{"compound": "tetragonal Cu₉Nb₁₀F₆₀", "space_group": "I4/m, #87", "method": "r²SCAN+U", "theoretical energy gap [eV]": 0.63}